First-principles data

Formula  Symmetry  Case  Functional  Remark  Result
orthorhombic Au1 Nb1 Pt1  #63  (010) surface, 14.9 Å thick  optB88-vdW  -  calculated energy band gap 0.0 eV
tetragonal Be1 Cd1 Se2  #122  (110) surface, 6.0 Å thick  HSE06  -  calculated minimum direct energy gap 3.189 eV
AgSbSe  Pnma  (010) surface, 4.3 Å film  r²SCAN  -  surface formation energy 0.3 J m-2
beta-lead(IV) oxide  #136  C incorporated on the O sublattice, 1 out of 16  SevenNet-0 (machine-learned potential)  -  substitution energy 6.1 eV
tetragonal Bi1 In1 Mg14  #123  neutral In antisite on the Mg site (site 3 of 5), 32 atoms per supercell  LDA  -  average DOS within approximately ±0.4 eV of the Fermi level 0.388 states/eV per atom
trigonal La1 N1 O2 Sc2  #164  -  OFR2  -  average DOS within approximately ±0.4 eV of the Fermi level 0.243 states/eV per atom
hexagonal La1 Si1 Zn1  #194  In incorporated on the Zn sublattice, 1 out of 12  SG4  -  average DOS within approximately ±0.4 eV of the Fermi level 0.586 states/eV per atom
Sb2STe2  Cm  Br substituting for S (3-fold site), 1 in 6  ωB97X  doubtful  calculated HOMO-LUMO energy gap ΔE$_{HL}$ 0.000 eV; net magnetic moment of the simulation cell (spin only) 0.500 μ_B; highest spin magnetic moment among all atomic sites 0.091 μ_B
hexagonal Cr1 Mo2 N4 W1  #187  (11-20) surface, 7.0 Å thick  HSE03+SOC  -  average DOS within approximately ±0.2 eV of the Fermi level 0.322 states/eV per atom
rhombohedral C6 Ge1 Si5 Sn2  #160  B incorporated on the C sublattice (site 6 of 6), 16.7% B doping  PBEsol  -  average DOS within approximately ±0.4 eV of the Fermi level 0.140 states/eV per atom
rhombohedral germanium phosphide  #166  free-standing 2D crystal, layer count 2  r²SCAN  -  electron affinity χ 4.6 eV
monoclinic Bi1 S2 Sc1  #15  -  AM05  doubtful: it includes the strain energy of another functional's geometry  formation energy from the elements -1.3 eV/atom
tetragonal Bi1 Cu2 Pd9  #123  neutral Pd vacancy (site 2 of 4), 24 atoms per supercell, pure elements as reference  r2SCAN+D3(BJ)  -  defect formation energy 1.4 eV
hexagonal Ni6 Si4 Zr1  #187  Ga incorporated on the Si sublattice (6-fold site), 1 out of 12  LDA  doubtful: it includes the strain energy of another functional's geometry  substitution energy 0.5 eV
CsLaTe2  R-3m  neutral Cs vacancy, 28-atom cell, from the pure elements  PBEsol  -  defect formation energy 3.0 eV
GaAl5As6  P2  neutral As interstitial, 24-atom cell, from the pure elements  HSE06  doubtful: it includes the strain energy of another functional's geometry  defect formation energy 3.8 eV
triclinic Cd3 Hg1 Se1 Te3  #1  Ga incorporated on the Cd sublattice (site 3 of 3), 1 out of 12  r²SCAN  -  unit cell dimension a 4.594 Å; unit cell dimension b 7.889 Å; cell length c 7.886 Å; mean dopant–neighbour distance over the 4 closest atoms 2.614 Å; ΔV$_{atom}$/V$_{atom}$ -0.136 %
FeCo3N4  P-43m  -  PET-OMat-S (machine-learned potential)  -  mean atomic volume 10 Å^3/atom
trigonal Fe1 O6 Ru1 Sr1  #149  (11-20) surface, 10.1 Å thick  WC  doubtful  highest spin magnetic moment among all atomic sites 2.466 μ_B
CdZn5S2Se4  P3m1  -  HSE06  -  calculated largest spacing between adjacent energy levels near the Fermi level 2.379 eV; calculated HOMO-LUMO energy gap ΔE$_{HL}$ 2.379 eV
tetragonal C2 Si1 Ti1  #115  (100) surface, 11.1 Å thick  MACE-MPA-0 (machine-learned potential)  -  surface formation energy 1.8 J m-2
hexagonal lithium niobite  #194  Al incorporated on the Nb sublattice, 1 out of 8  PBEsol  -  substitution energy 2.2 eV
triclinic B1 F3 Na2 O4 S1  #2  Mg incorporated on the Na sublattice (next to 3 F and 3 O), 1 out of 8  HSE06  -  substitution energy 3.3 eV
orthorhombic C1 S1 Ti3  #63  neutral C vacancy, 30 atoms per supercell  HSE06  -  average DOS within approximately ±0.4 eV of the Fermi level 0.332 states/eV per atom